At the HSE06 on r2SCAN geometries level, a Ga atom (bonded to 5 O at 1.85 to 2.03 Å) in amorphous InGaZnO4 of low density (4.75 g/cm³) (defect-free, quenched sample 5) (remark: such values missed their lab check; a learned potential made the glass) shows a C_Q(⁷¹Ga) of -12.9 MHz.